Compound, Space group, Theory, Result
tetragonal ordered Si0.25Ge0.75O2, P-4, DFT-r2SCAN, V/N 15.6 A^3/atom
tetragonal Zr4FePd intermetallic, P4/mmm, DFT-r2SCAN, ρ_calc 7.554 g/cm³; mean nearest-neighbor separation 2.845 Å; cell length a 3.294 Å; lattice parameter c 10.68 Å; average nearest-neighbor distance at the 8-coordinate Fe site 2.801 Å